First-principles data

formula	system	method	electron affinity [eV]
NaP	(001) thin film, t ≈ 10 Å, outermost Na atoms replaced with K	HSE06	0.9